Simulation summary

Ti-site Zn in amorphous TiN (mean over sites) was studied in PBEsol on r²SCAN geometries (remark: not checked against measurements; a learned potential made the glass; some hops differ from the host atom's; sites were chosen for an easy hop of the host's atom), where its binding energy to a neighbouring Ti vacancy (positive if they attract) equals 0.07 eV.
Within PBEsol at r²SCAN's lattice, Mg replacing Si complexed with an O interstitial in 4H-SiC (4H polytype, charge 0, Cs symmetry) is found to have a bond length O-C (at the defect) of 1.322 Å.
Within HSE06 on r²SCAN geometries, an O atom (of a hydroxyl; neighbours In at 2.17 Å (which has 6 O), In at 2.24 Å (6 O), In at 2.34 Å (6 O); H at 0.973 Å; 0.97 Å from the defect) at an O vacancy holding two H (charge +2; as one H on metal and a hydroxyl; the missing O was bonded to 3 In and 1 Zn; nearest metals In at 2.0 Å, In at 2.5 Å, In at 2.6 Å, Zn at 2.6 Å and In at 3.6 Å) in amorphous In-Ga-Zn oxide (In:Ga:Zn = 5:1:3) (remark: such values missed their lab check; a learned potential made the glass) is found to have a quadrupole coupling C_Q of ¹⁷O of -5.93 MHz and a field-gradient asymmetry η of 0.37.
The etch step (*Ge)2(*SiF)SiF + HF(g) → (*Ge)2SiF2 + *SiHF (HF breaking the Si-Si dimer bond; Ge in place of two of the site's Si neighbours) on Si(100)-(2×1), with one F on each dimer atom (1.18 nm² cell) was studied in RPBE//r²SCAN+rVV10 (remark: not checked against measurements), where its adsorption energy before reaction (negative if bound) equals 0.06 eV and its reaction energy (from the separated reactants to the product) equals -0.91 eV.